Computed values

Crystal & Symmetry & Theory & ΔH$_{mix}$ relative to Sc$_{4}$In$_{3}$AlN$_{8}$ (Cm) and Sc$_{4}$Ga$_{3}$AlN$_{8}$ (Cm) [meV atom⁻¹] \\
\hline
Sc4In2GaAlN8 & Cm & WC & 5.741 \\